(110) half-Heusler MgCuSb surface | r²SCAN | work function: 3.9 eV
(001) Ca₂Sc₂Ru₃H₂ surface (I4/mmm) | r²SCAN | work function: 2.5 eV
(001) Cu₂As surface (P4/nmm) | PBE | work function: 4.7 eV
(110) Y₂ON surface (P4/mmm) | r²SCAN | work function: 2.3 eV
(111) Heusler Ni₂ZrSn surface, nonmagnetic calculation | r²SCAN | work function: 4.7 eV
Ba2Pd2In (Immm), (001) surface | r²SCAN | work function: 1.9 eV
(001) MgAuSb surface (P4/nmm) | r2SCAN+rVV10 | work function: 3.9 eV
Y2RuPd (Fm-3m), (110) surface | r²SCAN | work function: 3.6 eV
Rb3B2C6 (R-3m), (0001) surface, another cut | r2SCAN+rVV10 | work function: 1.9 eV
ThCoGa4 (Cmcm), (110) surface, no spin | r2SCAN+rVV10 | work function: 3.8 eV
(110) LiMgPtSb surface (F-43m) | r2SCAN+rVV10 | work function: 2.6 eV
(001) tetragonal tungsten silicide surface | PBE | work function: 4.5 eV [experimental value: WSi2 (I4/mmm): work function 4.62 eV]
(10-12) AcGaGe surface (P6/mmm) | r²SCAN | work function: 3.5 eV
ZrSi2 (Cmcm), (010) surface | r2SCAN+rVV10 | work function: 4.3 eV [experimental value: ZrSi2 (Cmcm): work function 3.95 eV]
(101) Ca₂Ir surface (I4/mcm) | PBE | work function: 3.0 eV
(0001) Sr₂Ir₃Ga surface (R-3m) | r²SCAN | work function: 2.2 eV
(11-21) Na₂Pt surface (P6/mmm) | PBE | work function: 2.6 eV
Cs4Au7Sn2 (R-3m), (0001) surface | PBE | work function: 2.3 eV
(110) PdPtAg surface (Imm2) | r²SCAN | work function: 5.2 eV
(110) LuAu₄ surface (I4/m) | r2SCAN+rVV10 | work function: 4.8 eV
Zr3Nb2Ga3B (P63/mcm), (10-10) surface | r²SCAN | work function: 5.0 eV
(110) Ca₃Ir₄Ge₄ surface (I-43m), a different cut | r2SCAN+rVV10 | work function: 3.2 eV
LaNiSb2 (P4/nmm), (101) surface, no spin | r2SCAN+rVV10 | work function: 4.4 eV
YRhSb (F-43m), (110) surface | r²SCAN | work function: 3.5 eV
(10-1) YIr₃B₂ surface (C2/m) | r²SCAN | work function: 4.1 eV
(001) Ti₂IrAu₂ surface (I4/mmm) | r2SCAN+rVV10 | work function: 4.3 eV
(103) RaNi₂As₂ surface (I4/mmm), nonmagnetic calculation | r²SCAN | work function: 3.4 eV
(010) orthorhombic tungsten diphosphide surface | PBE | work function: 4.9 eV
(001) PtGa₄ surface (P4/mmm) | r²SCAN | work function: 4.1 eV
(100) half-Heusler YAuPb surface | r²SCAN | work function: 3.6 eV
(10-11) La₂Ac surface (P6/mmm) | PBE | work function: 2.9 eV
(100) BaPd₂Si surface (Pmmn) | r²SCAN | work function: 2.9 eV